Computed values

Crystal; Symmetry; Case; Method; Remark; Result
α-quartz SiO2; P3221; interstitial B; r2SCAN with HSE06 band edges; "a lower state may be missing; an unsure finite-size correction; the host's gap may be too narrow"; "(3+/+) defect level above the top of the valence band 2.56 eV; (3+/+) defect level below the bottom of the conduction band 5.24 eV"
amorphous InGaZnO4 of low density (4.75 g/cm³); -; In atom (bonded to 6 O at 2.07 to 2.56 Å), defect-free, quenched sample 3; HSE06 on r2SCAN geometries; "such values missed their lab check, which had only other elements; a learned potential made the glass; the sign means little, as η is near 1"; C_Q (e²qQ/h) of ¹¹⁵In -252 MHz